DFT results

Al₅GeH₁₈ in Cm, No. 8, intermediate pair
functional: DFT (PBEsol)
minimum distance between the two germanium atoms: 4.200 angstrom